Calculated properties

crystal; space group; theory; formation energy [eV atom⁻¹]
Li₂RuH₆; Immm; r2SCAN; -0.25